Br$_{12}$Ca$_{3}$Cs$_{4}$Tl (Im$\bar{3}$m, cubic) / hybrid DFT (HSE06) / theoretical energy band gap 0.6 eV
TaVMo2 (Pmma) / DFT (r2SCAN) / theoretical energy band gap 0.0 eV